With PBEsol on HSE06 geometries, we obtain for the tantalum-zirconium pair (TaHf–ZrHf) in monoclinic hafnium oxide [P2_1/c, monoclinic] (charge -1, spin 1, about C1 symmetry, nucleus: O with 3 Hf at 2.12 to 2.24 Å and 1 Ta at 2.20 Å, 2.2 Å from the atom with the most spin) a ¹⁷O A_iso of 1.08 MHz, a uniaxial hyperfine constant b of the oxygen-17 nucleus (A∥ = a + 2b) of -2.63 MHz, a quadrupolar coupling constant χ of oxygen-17 of -1.26 MHz and an integrated spin magnetization in the atom's Voronoi volume of 0.070 electrons.